DFT results

Within rev-vdW-DF2, Ir(CH3C(O)CC(CH3)O)(ads) on Ir(211) is found to have a shortest bond from adsorbate Ir to surface Ir of 2.54 Å, a shortest bond from adsorbate O to surface Ir of 2.05 Å, a shortest bond from adsorbate C to surface Ir of 2.08 Å, a longest C-C bond length within the adsorbate of 1.52 Å, a longest C-O bond length within the adsorbate of 1.41 Å and a Ir-O bond length within the adsorbate of 1.91 Å.